Computed values

- F₈HgLi₂Zr in I4̄, tetragonal: crystal optics for second-harmonic generation (r²SCAN's bands, shifted to HSE06's gap) short-wavelength limit of phase matching 281 nm, birefringence at 532 nm 0.049